DFT results

At the PBEsol level, Mg3ZnO4 in No. 221 ((001) plane strained biaxially by -3%, remaining dimensions unchanged) shows an energy relative to the unstrained cell of 24.57 meV/atom and a mean in-plane stress, positive in tension of -14.26 GPa.

At the r2SCAN+D3(BJ) level, antifluorite Na2Se (under biaxial strain of +3% in the (001) plane) shows an energy relative to the unstrained cell of 7.148 meV/atom and a mean in-plane stress, positive in tension of 1.573 GPa.

According to optB88-vdW, SnGeSSe in R3m (-1.5% biaxial strain in the (0001) plane) has an energy relative to the unstrained cell of 2.874 meV/atom and a mean in-plane stress, positive in tension of -1.220 GPa.

According to EAM (force field), B2 CoAl ((111) plane strained biaxially by +2.25%, remaining dimensions unchanged) has an energy relative to the unstrained cell of 11.15 meV/atom and a mean in-plane stress, positive in tension of 5.504 GPa.

At the PBE level, antifluorite Li2O (under +2.25% shear between [001] and [110]) shows an energy relative to the unstrained cell of 0.725 meV/atom and a shear stress of 1.268 GPa.

According to PBEsol, Al3NP2 in No. 156 (under biaxial strain of -0.8% in the (11-20) plane) has an energy relative to the unstrained cell of 1.447 meV/atom and a mean in-plane stress, positive in tension of -1.708 GPa.

According to MACE-MPA-0 (machine-learned potential), rhombohedral Al4C3 in No. 166 ((0001) plane strained biaxially by +1%, remaining dimensions unchanged) has an energy relative to the unstrained cell of 3.100 meV/atom and a mean in-plane stress, positive in tension of 4.126 GPa.

At the GFN1-xTB (tight binding) level, InGaN2 in No. 160 (uniaxial [0001] strain of +1%) shows an energy relative to the unstrained cell of 0.528 meV/atom and a uniaxial stress, positive in tension of 1.169 GPa.

At the r2SCAN level, fluorite-type PtAl2 (under biaxial strain of +3% in the (110) plane) (remark: doubtful) shows an energy relative to the unstrained cell of 14.21 meV/atom.

At the MACE-MPA-0+D3(BJ) (machine-learned potential) level, B2PSb in No. 160 (under biaxial strain of +1% in the (0001) plane) shows an energy relative to the unstrained cell of 1.903 meV/atom and a mean in-plane stress, positive in tension of 2.071 GPa.

At the PBE level, 4H-Ag ((0001) plane strained biaxially by -4.5%, remaining dimensions unchanged) (remark: doubtful) shows an energy relative to the unstrained cell of 59.81 meV/atom.

According to PBE+D3(BJ), cubic SrF2 ((001) plane strained biaxially by -2.4%, remaining dimensions unchanged) has an energy relative to the unstrained cell of 10.53 meV/atom and a mean in-plane stress, positive in tension of -4.351 GPa.